Simulation summary

We ran HSE on Al3 Cu2 (space group P-3m1, no. 164) and found that its mean atomic volume is 14.8 A^3/atom. When Ag1 Ba1 Na1 S4 Sn1 (space group I-4, no. 82) is calculated with GGA-PBEsol, the mean clamped-ion dielectric constant is 6.061 and the direction-averaged n(0) is 2.462. We ran r²SCAN on S2 Sn1 Te2 W1 (space group C2, no. 5) (remark: doubtful) and found that its electron effective mass is 0.99 m₀. We ran MACE-MPA-0 (machine-learned potential) on N1 Sc2 (space group I41/amd, no. 141) and found that its K0 is 113 GPa. When As1 Cs2 Rb1 (space group Fm-3m, no. 225) is calculated with LDA (remark: doubtful: the gap is so narrow that the bands may be inverted), the electron effective mass is 0.14 m₀. We ran PET-MAD-S 1.6 (machine-learned potential) on Al2 As1 O8 P1 (space group Cmmm, no. 65) ([001]–[100] shear strain: +2.4%) (remark: without LO-TO splitting) and found that its highest Γ-point phonon frequency is 886 cm^-1. We ran MACE-MPA-0 (machine-learned potential) on Ta2HfC3 (space group Immm) and found that its mean atomic volume is 11.5 A^3/atom. We ran LC-ωPBE on Pb5SnS4Se2 (space group P-3m1) (-1.2% biaxial strain in the (11-20) plane) and found that its mean atomic volume is 26.3 A^3/atom. We ran GGA-PBEsol on Ca2 Ge1 Pd4 Sb2 Si1 (space group Amm2, no. 38) (fixed Ca2Pd4SiGeAs2 cell) and found that its electronic DOS in a window of about ±0.2 eV centered on the Fermi energy is 0.410 states/eV per atom. We ran SG4 on wurtzite BeO (space group P63mc, no. 186) and found that its total (electronic + ionic) dielectric constant is 7.1. When it is measured, the static permittivity is 6.5 (ceramic, at 1 MHz). When Ag3 Au4 (space group I4/mmm, no. 139) is calculated with SevenNet-l3i5 (machine-learned potential), the Hill shear modulus is 16.90 GPa, the E_VRH is 48.38 GPa, the elastic constant C11 is 153.6 GPa, the elastic constant C12 is 98.96 GPa, the elastic constant C13 is 106.4 GPa and the elastic constant C33 is 127.3 GPa. We ran r²SCAN on La6 P1 Sb1 Se4 (space group C2/m, no. 12) (fixed La6AsPSe4 cell) and found that its softest optical mode frequency at q = 0 (negative if unstable) is 79.10 cm^-1.